* ethanethiol inhibitor adsorbed on uncovered Cu(111), coverage 1.14 per nm², intact: r2SCAN+rVV10 closest bonding distance of adsorbate S to surface Cu 2.32 angstrom, maximum adsorption-induced S–C bond length change 0.019 angstrom